O₃PbZr (R3̄, #148); r²SCAN+rVV10; enthalpy of formation: -2.70 eV atom⁻¹